First-principles data

According to PBEsol, rutile TiO2 with 1 Hf for Ti in 8 formula units ((001) film at -2% biaxial strain, space group C2/m, the ideal rutile cell's axes a ≤ b, single domain at 0 K and fixed strain) (remark: the same calculation in r2SCAN+rVV10 missed its lab check; undoped rutile TiO2 comes out much too soft) has an orientationally averaged static dielectric constant of 227, an out-of-plane static dielectric constant of 400, an a-axis static dielectric constant of 140, a static κ along the b axis of 140 and a c-axis static dielectric constant of 400.
According to r2SCAN+rVV10, tetragonal (P42/nmc) ZrO2 with Ti on 9.38% of the cation sites (stress-free, one quasi-random Zr29Ti3O64 cell) (remark: this method missed its lab check; the cell is held, and may deform if free) has a mean static relative permittivity at constant strain of 50.0, a smallest eigenvalue of the static ε_r tensor at zero strain change of 18.8, an intermediate principal component of the static permittivity tensor (clamped) of 63.1 and a maximum principal value of the clamped static dielectric tensor (constant strain) of 68.2.
At the HSE06 level, Fe-doped monoclinic Hf₀.₅Zr₀.₅O₂ (P21/c) with Fe on 6.25% of cation sites and charge-compensating vacancies on 1.56% of O sites (zero stress, one Hf₁₅Zr₁₅Fe₂O₆₃ special quasirandom structure (SQS)) shows a mean static relative permittivity at constant strain of 18.3, a smallest eigenvalue of the static ε_r tensor at zero strain change of 15.9, an intermediate principal component of the static permittivity tensor (clamped) of 19.0 and a maximum principal value of the clamped static dielectric tensor (constant strain) of 20.1.
At the r2SCAN+rVV10 level, monoclinic (P21/c) ZrO2 with Ta on 12.5% of the cation sites and compensating vacancies on 3.12% of the cation sites (stress-free, one quasi-random Zr27Ta4O64 cell) shows a mean static relative permittivity at constant strain of 20.4, a smallest eigenvalue of the static ε_r tensor at zero strain change of 16.7, an intermediate principal component of the static permittivity tensor (clamped) of 21.5 and a maximum principal value of the clamped static dielectric tensor (constant strain) of 23.1.
According to PBEsol, Sr-doped monoclinic HfO₂ (P21/c) with Sr on 6.25% of cation sites and charge-compensating vacancies on 3.12% of O sites (zero stress, one Hf₃₀Sr₂O₆₂ special quasirandom structure (SQS)) has a mean static relative permittivity at constant strain of 18.6, a smallest eigenvalue of the static ε_r tensor at zero strain change of 15.9, an intermediate principal component of the static permittivity tensor (clamped) of 19.6 and a maximum principal value of the clamped static dielectric tensor (constant strain) of 20.5.
At the LDA level, Y,Ti-codoped m-HfO₂ (P21/c), 12.5% Y and 6.25% Ti per cation site, compensating V_O on 3.12% of O sites (zero stress, one Hf₂₆Y₄Ti₂O₆₂ special quasirandom structure (SQS)) shows a mean static relative permittivity at constant strain of 17.9, a smallest eigenvalue of the static ε_r tensor at zero strain change of 14.7, an intermediate principal component of the static permittivity tensor (clamped) of 18.6 and a maximum principal value of the clamped static dielectric tensor (constant strain) of 20.3.
According to r2SCAN, Gd-doped monoclinic Hf₀.₅Zr₀.₅O₂ (P21/c) with Gd on 6.25% of cation sites and charge-compensating vacancies on 1.56% of O sites (in-plane lattice fixed to the polar phase's (111) plane at +2% biaxial strain, most stable orientation of this phase, one Hf₁₅Zr₁₅Gd₂O₆₃ special quasirandom structure) (remark: not checked against measurements) has a mean static relative permittivity at constant strain of 19.7, a static ε_zz at fixed strain, z along the film normal, the long axis at about 55° and the twofold axis at about 55° to z, and z within the obtuse angle of 20.3, an average high-frequency dielectric constant ε_∞ of 4.77, a smallest eigenvalue of the static ε_r tensor at zero strain change of 16.7, an intermediate principal component of the static permittivity tensor (clamped) of 21.0 and a maximum principal value of the clamped static dielectric tensor (constant strain) of 21.5.
At the r2SCAN+rVV10 level, Sc-doped monoclinic HfO₂ (P21/c) with Sc on 6.25% of cation sites and charge-compensating vacancies on 1.56% of O sites (in-plane lattice fixed to the polar phase's (111) plane at -3% biaxial strain, most stable orientation of this phase, one Hf₃₀Sc₂O₆₃ special quasirandom structure) (remark: not checked against measurements; the monoclinic phase is strongly distorted) shows a mean static relative permittivity at constant strain of 19.3, a static relative permittivity perpendicular to the film, strain fixed, long axis ~55° and twofold axis ~55° from the normal, normal in its acute angle of 18.5, an average high-frequency dielectric constant ε_∞ of 4.55, a smallest eigenvalue of the static ε_r tensor at zero strain change of 15.1, an intermediate principal component of the static permittivity tensor (clamped) of 18.7 and a maximum principal value of the clamped static dielectric tensor (constant strain) of 24.0.
According to r2SCAN+rVV10, P21/c-phase Hf₀.₇₅Zr₀.₂₅O₂ with an uncompensated oxygen-vacancy concentration of 6.25% of oxygen sites (zero stress, one Hf₂₄Zr₈O₆₀ special quasirandom structure (SQS)) (remark: not checked against measurements) has a mean static relative permittivity at constant strain of 18.6, an average high-frequency dielectric constant ε_∞ of 5.52, a smallest eigenvalue of the static ε_r tensor at zero strain change of 15.4, an intermediate principal component of the static permittivity tensor (clamped) of 19.1 and a maximum principal value of the clamped static dielectric tensor (constant strain) of 21.2.
At the LDA level, polar orthorhombic (space group No. 29, Pca2_1) HfO₂ containing Mo on 12.5% of cation sites and compensating cation-site vacancies on 6.25% of cation sites (zero stress, one Hf₂₆Mo₄O₆₄ special quasirandom structure (SQS)) shows a mean static relative permittivity at constant strain of 24.5, a long-axis (a) static dielectric constant, strain-clamped of 21.3, a static relative permittivity ε_r along the b axis at constant strain of 26.0 and a static dielectric tensor component ε_33 at fixed strain, with 3 along the polar axis c of 26.4.
At the r2SCAN+rVV10 with PBEsol's Born charges and ε∞ level, Ruddlesden-Popper Sr3Ti2O7 with 2 Hf for Ti in 2 formula units (lowest arrangement found, stress-free, space group Cc, the ideal Ruddlesden-Popper cell's axes a ≤ b, single domain at 0 K and fixed strain) (remark: this method missed its lab check; the cell is polar, so this may be a frozen ferroelectric's response) shows an orientationally averaged static dielectric constant of 58.3, an a-axis static dielectric constant of 77.7, a static κ along the b axis of 77.7 and a c-axis static dielectric constant of 19.6.
At the PBEsol level, scandium-doped tetragonal Hf₀.₅Zr₀.₅O₂ (space group P42/nmc) with Sc on 12.5% of its cation sites and compensating vacancies on 3.12% of its O sites (in-plane lattice fixed to the polar phase's (001) plane at 0% biaxial strain, most stable orientation of this phase, one Hf₁₄Zr₁₄Sc₄O₆₂ special quasirandom structure) (remark: the same calculation in r2SCAN+rVV10 missed its lab check; the tetragonal cell is distorted, and is tetragonal only on average) shows a mean static relative permittivity at constant strain of 39.6, a zero-frequency out-of-plane permittivity, strain-clamped, with in-plane fourfold axis of 45.2, a smallest eigenvalue of the static ε_r tensor at zero strain change of 21.0, an intermediate principal component of the static permittivity tensor (clamped) of 36.4 and a maximum principal value of the clamped static dielectric tensor (constant strain) of 61.4.